monoclinic Ti2C (dititanium carbide) [C2/m], P incorporated on the C sublattice, 1 out of 12 by GGA-PBE → substitution energy 0.62 eV
hexagonal Ga3NO3 [P63/m], (0001) slab, slab thickness = 7.8 Å by PBE+D3(BJ) (remark: doubtful: it includes the strain energy of another functional's geometry) → surface energy σ 1.26 J/m²
In2AlGaAs3Sb [Pm] by GGA-PBEsol → formation energy -0.21 eV atom⁻¹
monoclinic Ge3Sn2SiN8 [Pm] by GGA-PBEsol → cell volume per atom 13.3 Å^3/atom
ZrS2 [P21/c] by GGA-PBE → computed bandgap 0.56 eV [observed: ZrS2 (P-3m1): band gap = 1.82 eV]
tetragonal InNi2Sc2 [P4/mbm], neutral Sc on the In site, 30-atom supercell by GGA-PBE (remark: doubtful: the average over energy may be far from the value at the Fermi level itself, and can even change the other way) → near-Fermi-level density of states (DOS, window half-width ≈ 0.4 eV) 0.736 states/eV per atom
orthorhombic SnAg2BaSe4 [I222], (010) slab, slab thickness = 7.4 Å by GGA-PBEsol → nearest-neighbor distance averaged over all atoms 2.617 angstrom, slab thickness d between the centres of the outermost atoms 6.823 angstrom, closest atom–atom distance 2.509 angstrom
tetragonal Pt5Pd3 [I4/mmm] by GGA-PBEsol → cell volume per atom 14.8 Å^3/atom